DFT results

Li₂AgAuTiS₄ in I222 by r2SCAN+D3(BJ) (remark: doubtful: the cell and its end members may not have kept one structure) → E_mix (ref. Li₂Ag₂TiS₄ and Li₂Au₂TiS₄, both I4̄2m) -0.353 meV per atom